Crystal; Functional; Remark; Substitutional yttrium energy relative to the most stable yttrium state there [eV]; Relative energy of the substitutional Y–vacancy pair on Ru sites, referenced to the most stable Y state there [eV]
Y diffusion in bulk hcp Ru; PBEsol; the same calculation in r2SCAN missed its lab check; 0.00; 2.15